When Pd₄SiP in No. 70 is calculated with DFT (r2SCAN), the mean density of states in a window of roughly ±0.4 eV centred on EF is 0.534 states/eV per atom.
When ordered WVS₂.₅Se₁.₅ in No. 156 is calculated with r2SCAN+D3(BJ), the mean density of states in a window of roughly ±0.4 eV centred on EF is 0.167 states/eV per atom, the spin polarization ratio near the Fermi energy is -42.76 % and the largest on-site spin moment is 0.974 μB.